DFT results

ordered Hf$_{0.5}$Ti$_{0.5}$Se$_{2}$ (space group Cmmm, orthorhombic) (under 6 GPa pressure) was studied in MACE-MPA-0 (machine-learned potential), where its enthalpy difference with respect to the R$\bar{3}$m structure equals -22.70 meV atom⁻¹.
wurtzite GaSb (under 2 GPa pressure) was studied in SCAN (remark: doubtful: it includes the strain energy of another functional's geometry), where its enthalpy difference with respect to the R$\bar{3}$m structure equals -348.5 meV atom⁻¹.
Sb$_{2}$Te$_{3}$ (space group C2/c, monoclinic) (under 2 GPa pressure) was studied in r2SCAN+rVV10 (remark: doubtful: it includes the strain energy of another functional's geometry), where its enthalpy difference with respect to the R$\bar{3}$m structure equals 129.9 meV atom⁻¹.
ordered Mg$_{0.75}$Zn$_{0.25}$S (space group Pm$\bar{3}$m, cubic) (under 6 GPa pressure) was studied in AM05 (remark: doubtful: it includes the strain energy of another functional's geometry), where its enthalpy difference with respect to the R$\bar{3}$m structure equals 1.01 meV atom⁻¹.
TaCo3 (space group P63/mmc) (at 5 GPa) was studied in EAM (force field), where its enthalpy difference with respect to the R$\bar{3}$m structure equals -2.36 meV atom⁻¹.
CuAu-ordered Ga$_{0.5}$Al$_{0.5}$N (under 12 GPa pressure) was studied in PET-OMAD-S (machine-learned potential), where its enthalpy difference with respect to the R$\bar{3}$m structure equals -128.1 meV atom⁻¹.